Simulation summary

Compound; Symmetry; Theory; Result
AgTe2; P63/mmc; r2SCAN+rVV10; states at Fermi level with spin-orbit coupling 0.45 per eV per atom
Sr5Au3; I4/mcm; r²SCAN; calculated band gap 0.00 eV
Ca2Ag2In; C2/c; r²SCAN; "absorption of a small sphere in water (400 to 700 nm) 35 μm²/μm³; absorption of a small sphere in water (700 to 1350 nm) 4.6 μm²/μm³"
Hf2Zr3TaN6; C2/m; r²SCAN; "interband ε2 (0.5 eV) 118; interband ε2 (0.75 eV) 42; interband ε2 (1 eV) 19; interband ε2 (1.25 eV) 9.9; interband ε2 (1.5 eV) 5.6; interband ε2 (2 eV) 2.6"
SmMn4Al8; I4/mmm; r²SCAN; "states at the Fermi level per eV per atom of its element (Sm 5d) 0.30; states at the Fermi level per eV per atom of its element (Mn 3d) 0.53; states at the Fermi level per eV per atom of its element (Al 3p) 0.13"
Na3ScTi2Se6; C2/m; r2SCAN shifted to the HSE06 gap; "calculated onset above band gap 0.17 eV; onset of direct absorption at 10 per μm 2.05 eV; direct absorption at 589 nm 21 per μm; efficiency of an ideal solar cell 0.5 μm thick by direct absorption 23.3 %"
K2HgIn2I6; P-1; r2SCAN+rVV10; "electrons per atom (filled shells, In 5p) 1.7; electrons per atom (filled shells, I 5p) 5.4; band centre from the valence band top (filled shells, I 5p) -1.83 eV"
Y2PtCu3Ge4; P-4m2; r²SCAN; "unscreened plasma energy of free electrons 4.71 eV; least unscreened plasma energy over polarisations 4.21 eV; lowest plasmon 15.67 eV; plasmonic quality −ε1/ε2 at 633 nm 0.22; sunlight absorbed by an opaque piece 38 %; daylight through a 10 nm film 28 %"